At the r2SCAN level, Fe6Mn2GeAs7 (Pm) shows a heat of formation of -0.13 eV/atom.